{"compound": "Ga4AlAs5", "space_group": "Cm", "method": "HSE06@PBE", "calculated min. direct gap [eV]": 1.494, "measured": "Al0.2Ga0.8As (alloy, F-43m): band gap 1.7 eV (film, host layers of quantum well solar cell)"}